Compound; System; Theory; Remark; Result
a free-standing (-111) film of 5 cation layers cut from monoclinic (P21/c) ZrO2; with 3 NH3 taken up on each face per 44 Å² cell; r²SCAN+rVV10; "not checked against measurements; sensitive to the arrangement of H"; "absolute difference in E_vac between the top and bottom surfaces 0.00 eV; ionization potential change ΔI compared with the bare slab (bulk valence band top to vacuum level, both faces averaged) -2.54 eV"
substrate-free HfO2 film 2 cation layers thick, cut parallel to the (110) plane of the tetragonal P42/nmc crystal; indexed on a 3.6 × 3.6 × 5.2 Å cell, with 2 H2O taken up on each face per 26 Å² cell; r²SCAN+rVV10; "not checked against measurements; sensitive to the arrangement of H"; absolute difference in E_vac between the top and bottom surfaces 0.01 eV